First-principles data

MACE-MPA-0 (machine-learned potential) predicts that rhombohedral Au3Pt2 [R-3m] (+2% biaxial strain parallel to (0001)) has an energy relative to the unstrained cell of 8.698 meV/atom and a mean in-plane stress, positive in tension of 3.832 GPa.